Simulation summary

amorphous InGaZnO_x (In/Ga/Zn molar ratio 10/1/1), In atom (bonded to 5 O at 2.07 to 2.24 Å), defect-free, quenched sample 2
functional: r2SCAN with semicore states
remark: such values missed their lab check, which had only other elements; a learned potential made the glass
¹¹⁵In C_Q: -287 MHz

methylated amorphous SiO2 (a model of SiOCH), with 2.8 Si-CH3 and 1.4 OH per nm², bis(ethylcyclopentadienyl)ruthenium adsorbed on a full inhibitor layer of hexamethyldisilazane (bound by SiMe3(NHSiMe3) + H* → SiC3H9* + SiC3H11N; 0.7 per nm²), 1.45 nm² cell
functional: transition-state theory on rev-vdW-DF2//r2SCAN+rVV10
remark: not checked against measurements; one patch of a glass that a learned potential made; the slab may have a lower form; with estimated vibrations
log10[k_des,mol (s⁻¹)] at 150 °C: 11.9

alpha-trisilicon tetranitride, Pt_Si center, on the 6c site with 4 N neighbours at a mean 1.74 Å
functional: r²SCAN
remark: this charge state isn't settled
Bader charge on Pt for defect charge state q = 0: 1.10 e

gas-phase reaction MoOBr3 → MoOBr2 + Br
functional: r2SCAN+rVV10//PBE0-D3(BJ)
remark: not checked against measurements
enthalpy of reaction at 298 K: 296.0 kJ mol⁻¹

amorphous Al2O3 with 7.2 OH/nm², reaction O-H* + MoO2Br2 → O-MoO2Br* + HBr at a full inhibitor layer of acetic acid (bound by AcOH + OH* → C2H3O2* + H2O; 5.4 per nm²), 1.11 nm² cell, gas at 10 Pa
functional: transition-state theory on optB88-vdW//r2SCAN+rVV10
remark: not checked against measurements; one patch of a glass that a learned potential made; the reference layer relaxed to a lower form; the slab has a lower form; with estimated vibrations
activation energy of the reaction from the adsorbed state, from the local Arrhenius slope at 400 °C: 1.70 eV
log10[k(400 °C)/s⁻¹] for the adsorbed precursor state reacting: 0.5
log10 of the reaction probability at 400 °C: -10.5

H_i in amorphous InGaZnO4 with a low mass density of 4.75 g/cm³, 32 sampled sites that can trap electrons, Fermi level at the conduction band minimum
functional: r²SCAN
remark: a learned potential made the glass
site fraction with stable q = +1: 97 %
site fraction with stable q = -1: 3 %

BF2 adsorbed on the Mo (111) facet
functional: rev-vdW-DF2
remark: this method missed its lab check
formation energy relative to HF(g), BH3(g) and H2(g): -3.66 eV

the gas-phase dissociative ionization e⁻ + Ti(OiPr)2 → Ti(OiPr)⁺ + OiPr + 2 e⁻
functional: r2SCAN-D4//ωB97X-D3(BJ)
remark: not checked against measurements
thermodynamic energy threshold E_thr at 0 K: 10.79 eV